DFT results

Task: estimate the PBE result for Na2LiRh3O6 in C2/m.
Answer: mean atomic volume 10.7 A^3/atom